formula & symmetry & case & method & remark & Q at fixed vacancy concentration [eV] \\
\hline
AlNi & No. 221 & vacancy-mediated migration of W, on Al's site, paired with a vacancy of Al & PBEsol on r2SCAN geometries & the same calculation in r2SCAN missed its lab check & 2.32 \\
NNb & No. 187 & vacancy-mediated migration of Ru, on Nb's site, paired with a vacancy of Nb & PBEsol on r2SCAN geometries & the same calculation in r2SCAN missed its lab check & 2.23 \\
CTa2 & No. 164 & vacancy-mediated migration of Cu, on Ta's site, paired with a vacancy of Ta & optB86b-vdW on r2SCAN geometries & the same calculation in r2SCAN missed its lab check & 2.17 \\
Si2Ta & No. 180 & vacancy-mediated migration of Co, on Si's site, paired with a vacancy of Si & PBEsol on r2SCAN geometries & the same calculation in r2SCAN missed its lab check & 1.02 \\